With r2SCAN+rVV10, we obtain for NiSi(010) (Pnma, b < a and b < c) with 0.9 S atoms per nm² adsorbed on the clean surface (in-plane supercell area: 1.13 nm2) (remark: a rebuilt layer, which a real surface needn't reach; from a provisional projection; the starting surface has a lower form) a mean S-Ni ICOHP for added S bonded to 1 Ni and 2 Si of -1.59 eV, an average S–Ni bond order (ICOBI) for added S coordinated to 1 Ni and 2 Si of 0.28, an average ICOHP per S–Si bond, added S bound to 1 Ni and 2 Si of -5.56 eV and a mean ICOBI(S–Si) bond order, added S bonded to 1 Ni and 2 Si of 0.80.
Calculations on interstitial O near the a-HfO2/a-InGa3Zn2O8 interface (site in a-HfO2 at 0.7 Å from interface no. 1, bound to 1 O in the +2 state and to 2 Hf plus 2 Zn in the -2 state) with HSE (remark: one site in one model; its depth differs with its charge) yield a net spin polarization N↑ − N↓ in charge state +1 of 1 μB, a minimum bond length at the O atom (O–O bond), charge state +1 of 1.314 Å, an IAO partial charge on O (charge state +1) of -0.21 e and a Hirshfeld spin population of the most spin-polarized atom, O, charge state +1 of 0.58 μB.